| Formula | System | Method | Remark | Energy change from the stoichiometric interface (relative to O2 at 0 K, uncorrected) [eV per O added] |
|---|---|---|---|---|
| (001)-oriented polar orthorhombic Hf0.5Zr0.5O2 (space group Pca2_1) between short-circuited oxygen-terminated RuO2(100) electrodes | 8 cation planes thick, ordered alloy, rutile RuO2 strained to fit the film, abrupt single-domain model, polarization counted from cubic fluorite, with 1 O added for each outermost cation at its top interface, polarized away from the top interface | RPBE on r2SCAN+rVV10 geometries | not checked against measurements; an energy is sensitive to spin; the reference film became distorted at an interface; includes any change in the interface's reconstruction | 0.94 |
| polar o-phase (Pca21) Hf0.5Zr0.5O2 (001) layer between two grounded Si-terminated CoSi2 (001) contacts | 8 cation planes thick, ordered alloy, fluorite-type CoSi2 strained to fit the film, abrupt single-domain model, polarization counted from cubic fluorite, with 1/2 O added for each outermost cation at its top interface, polarized toward the top interface | r2SCAN+rVV10 | not checked against measurements; the electrode is strained by up to 5.1%; includes any change in the interface's reconstruction | -4.04 |
| (001)-oriented polar orthorhombic Hf0.5Zr0.5O2 (space group Pca2_1) between short-circuited oxygen-terminated IrO2(100) electrodes | 8 cation planes thick, ordered alloy, rutile IrO2 strained to fit the film, abrupt single-domain model, polarization counted from cubic fluorite, with 1 O added for each outermost cation at its top interface, polarized away from the top interface | spin-polarized r2SCAN+rVV10 on geometries relaxed without spin | not checked against measurements; the film became distorted at an interface; the reference film became distorted at an interface; includes any change in the interface's reconstruction | 0.58 |